DFT results

When the (011) face of monoclinic RbCO2N3 in Pm is calculated with r²SCAN, the specific surface energy is 0.07 J m⁻².
When monoclinic Ca3MnO4 in C2/m is calculated with r²SCAN+U, the incompressibility is 125 GPa.
We ran r²SCAN on orthorhombic SrPtSn in Pnma and found that its root-mean-square Fermi speed ⟨v_F²⟩^(1/2) is 5.38 10⁵ m/s, its plasma frequency along the a axis is 2.84 eV, its plasma frequency along the b axis is 3.85 eV and its c-axis plasma frequency is 3.47 eV.
We ran r²SCAN on the (010) face of orthorhombic BaTiO3 and found that its ionization potential (IP) is 6.09 eV.
When the (010) face of orthorhombic Mn3Ni5 in Cmmm is calculated with r²SCAN, the specific surface energy is 2.32 J m⁻².
We ran r²SCAN on Li2GeO3 in Cmc21 and found that its lattice thermal conductivity along the a axis at 300 K from the Boltzmann transport equation with r2SCAN is 9.86 W/(m·K), its κL along b at 300 K (r2SCAN, phonon BTE) is 12.05 W/(m·K), its lattice thermal conductivity along the c axis at 300 K (BTE, r2SCAN) is 17.20 W/(m·K), its phonon mean free path at which the normalized cumulative κL reaches 0.5 (BTE with r2SCAN, T = 300 K) is 50.0 nm, its Tr(κL)/3 of the isotopically pure material at 300 K (BTE, r2SCAN functional) is 13.37 W/(m·K) and its proportion of heat-carrying phonon scattering due to four-phonon interactions in an r2SCAN BTE calculation at 300 K is 6.0 %.
When trigonal Sn2Sb2Te5 in P-3m1 is calculated with HSE06, the calculated Eg^dir is 0.65 eV, the ρ_calc is 6.18 g cm⁻³ and the formation energy ΔEcp relative to the most competing phases is 4 meV atom⁻¹.
We ran Boltzmann equation in the hybrid HSE06 on wurtzite CdO in P63mc and found that its relative coherence contribution to the lattice thermal conductivity at 300 K (BTE, HSE06) is 0.00 %, its lattice thermal conductivity anisotropy ratio κ_max/κ_min at 300 K (BTE, HSE06) is 1.30, its min. principal κL (300 K, BTE, HSE06) is 18.92 W/(m·K), its average phonon linewidth-to-frequency ratio at 300 K from the Boltzmann transport equation with HSE06 is 1.10 % and its directionally averaged HSE06 κL at 300 K is 20.8 W/(m·K).
When rhombohedral NaBiTe2 in R-3m is calculated with r²SCAN, of the electrons alone, at long wavelengths, the linear birefringence is 1.041 and the refractive index n is 3.461.
We ran r²SCAN on orthorhombic LaCrOTe2 in Pnma and found that its V/N is 23.2 Å^3/atom.
When orthorhombic YNiSi2 in Cmcm is calculated with r²SCAN, the V/N is 16.1 Å^3/atom.
We ran HSE06 on Sc2GeSe in I41/amd (temperature: 300, grain: 20) and found that its fraction of the scattering of heat-carrying phonons arising from four-phonon (4ph) processes in an HSE06 Boltzmann transport calculation at 300 K is 9.6 % and its Λ at κ_cum/κL = 0.5 (HSE06 phonon BTE, 300 K) is 31.4 nm.
We ran HSE06 on tetragonal Al2SbP in I-42d and found that its calculated Eg^dir is 1.80 eV, its ρ_calc is 3.50 g cm⁻³ and its formation energy ΔEcp relative to the most competing phases is 39 meV atom⁻¹.
When monoclinic Mg3In2S6 in C2/m is calculated with HSE06, the calculated band-gap energy is 2.28 eV.
We ran ensemble Monte Carlo (on r²SCAN's valleys corrected by HSE06) on Rb2W2O7 in P21/c (remark: with imaginary phonons left out) and found that its longitudinal electron mobility (∥ E, Monte Carlo) is 9 cm²/Vs, its electron ⟨E⟩ at 300 kV/cm is 0.043 eV, its electron v_avg from x = 0 to 50 nm under an applied field of 300 kV/cm is 0.233 10⁷ cm/s and its electron drift velocity under an applied field of 300 kV/cm is 0.23 10⁷ cm/s.
We ran Boltzmann equation in r²SCAN+U on BiNiO3 in P-1 and found that its coherence fraction κC/κL at 300 K (r2SCAN+U, BTE) is 12.27 % and its r2SCAN+U BTE mode-averaged phonon linewidth normalized by frequency at 300 K is 2.79 %.